{"compound": "(10-10)-oriented wurtzite cadmium(II) selenide surface", "system": "3.7 Å thick layer", "expt.": "CdSe (hexagonal, P63mc): electron affinity 4.95 eV", "method": "DFT-PBEsol", "electron affinity [eV]": 3.87}
{"compound": "BiSbSe3", "space_group": "R3m", "system": "sheet, 3 layers", "method": "DFT (LDA)", "electron affinity [eV]": 5.36}
{"compound": "(110)-oriented B2 caesium bromide surface", "system": "6.0 Å thick layer", "method": "r2SCAN+D3(BJ)", "electron affinity [eV]": 0.75}
{"compound": "ordered In0.5Ga0.5Se", "space_group": "P-3m1, no. 164", "system": "free-standing 2D crystal, 1 layer thick", "method": "PBEsol+D3(BJ)", "remark": "doubtful", "electron affinity [eV]": 4.20}
{"compound": "Bi1 Sb3 Te6", "space_group": "Cm, no. 8", "system": "free-standing 2D crystal, layer count 2", "method": "PBE+D3(BJ)", "electron affinity [eV]": 4.30}
{"compound": "(11-20)-oriented B2 N1 P1 surface", "space_group": "R3m, no. 160", "system": "7.2 Å thick layer", "method": "DFT (LDA)", "electron affinity [eV]": 5.10}
{"compound": "ZrTiO4", "space_group": "Pmn21", "system": "(100) surface, 5.8 Å film", "method": "DFT-PBE", "electron affinity [eV]": 3.41}
{"compound": "MgTa2O6 (magnesium ditantalate)", "space_group": "P4_2/mnm, no. 136", "system": "(001) surface, 4.6 Å thick layer", "method": "PBE0@PBE", "electron affinity [eV]": 4.62}
{"compound": "MgSiN2 (magnesium silicon nitride)", "space_group": "R3m, no. 160", "system": "(11-20) surface, 7.7 Å thick layer", "method": "DFT-PBE", "electron affinity [eV]": 3.33}
{"compound": "SnSiGe2", "space_group": "R3m", "system": "(11-20) surface, 8.2 Å film, hydrogen-capped", "method": "DFT-PBE", "electron affinity [eV]": 3.50}
{"compound": "(100)-oriented ordered Ge0.5Si0.5O2 surface", "space_group": "P2_1, no. 4", "system": "4.4 Å thick layer", "method": "HSE06@PBE", "electron affinity [eV]": 3.60}
{"compound": "ordered Mo0.5W0.5Se2", "system": "free-standing 2D crystal", "method": "DFT-HSE06", "electron affinity [eV]": 3.51}
{"compound": "(11-20)-oriented ordered Mg0.5Zn0.5Se surface", "space_group": "P3m1, no. 156", "system": "8.2 Å thick layer", "method": "HSE06@PBE", "electron affinity [eV]": 3.32}
{"compound": "(11-20)-oriented w-boron nitride surface", "system": "5.1 Å thick layer", "expt.": "BN (cubic, F-43m): electron affinity -0.3 eV", "method": "DFT-PBE", "electron affinity [eV]": 2.63}
{"compound": "Bi1 Nb1 O6 Sn2", "space_group": "R3, no. 146", "system": "free-standing 2D crystal, 1 layer thick", "method": "DFT (LDA)", "electron affinity [eV]": 2.93}
{"compound": "GaAlSb2", "space_group": "Pmc21", "system": "(010) surface, 7.6 Å film", "method": "DFT-PBE", "electron affinity [eV]": 4.00}
{"compound": "InAlS3", "space_group": "R3c", "system": "(11-20) surface, 12.6 Å film", "method": "PBE+D3", "electron affinity [eV]": 5.02}
{"compound": "(100)-oriented ordered Sr0.5Ca0.5H2 surface", "space_group": "Pmn2_1, no. 31", "system": "3.7 Å thick layer", "method": "PBE0@PBE", "electron affinity [eV]": 0.87}
{"compound": "Bi1 Sb3 Se2 Te4", "space_group": "Pm, no. 6", "system": "free-standing 2D crystal, layer count 2", "method": "HSE06@PBE", "remark": "doubtful", "electron affinity [eV]": 3.95}
{"compound": "AlSb (aluminium antimonide)", "system": "(110) surface, 4.4 Å thick layer", "expt.": "electron affinity 3.65 eV (single crystal, (110) face, photoelectric threshold minus gap)", "method": "DFT (LDA)", "electron affinity [eV]": 3.91}
{"compound": "SrCaZn4P4", "space_group": "C2/m", "system": "(010) surface, 6.0 Å film", "method": "DFT-r2SCAN", "electron affinity [eV]": 3.11}
{"compound": "YScCl6", "space_group": "R3", "system": "sheet, 1 layer", "method": "DFT (LDA)", "electron affinity [eV]": 4.39}
{"compound": "(10-10)-oriented Al1 Ga5 N6 surface", "space_group": "P31m, no. 157", "system": "9.6 Å thick layer", "method": "DFT-PBE", "electron affinity [eV]": 3.99}
{"compound": "Cu2GaBS4", "space_group": "I-4", "system": "(100) surface, 12.7 Å film", "method": "DFT-PBE", "electron affinity [eV]": 4.26}
{"compound": "6R-lead diiodide", "space_group": "R-3m, no. 166", "system": "free-standing 2D crystal, 1 layer thick", "method": "HSE06@PBE", "electron affinity [eV]": 3.53}
{"compound": "β-Ge3N4", "space_group": "P63/m", "system": "(0001) surface, 4.7 Å film", "method": "HSE06@PBE", "electron affinity [eV]": 5.60}
{"compound": "(110)-oriented zinc-blende aluminium phosphide surface", "system": "5.8 Å thick layer", "method": "PW91", "electron affinity [eV]": 5.06}
{"compound": "(11-20)-oriented ordered Sn1.5Ge0.5C surface", "space_group": "P3m1, no. 156", "system": "3.8 Å thick layer", "method": "DFT-PBEsol", "electron affinity [eV]": 4.15}
{"compound": "θ-Al2O3", "space_group": "C2/m", "system": "(100) surface, 17.4 Å film", "expt.": "Al2O3 (phase not stated): electron affinity 1.35 eV", "method": "DFT (LDA)", "electron affinity [eV]": 3.14}
{"compound": "BiSbSe2Te", "space_group": "R3m", "system": "sheet, 2 layers", "method": "PBE+D3(BJ)", "electron affinity [eV]": 4.73}
{"compound": "Zn3S2Se", "space_group": "P3m1", "system": "(11-20) surface, 7.7 Å film", "method": "PBE+D3(BJ)", "electron affinity [eV]": 3.56}
{"compound": "(11-20)-oriented Be1 S3 Se1 Zn3 surface", "space_group": "P3m1, no. 156", "system": "5.6 Å thick layer", "method": "DFT-PBEsol", "electron affinity [eV]": 3.50}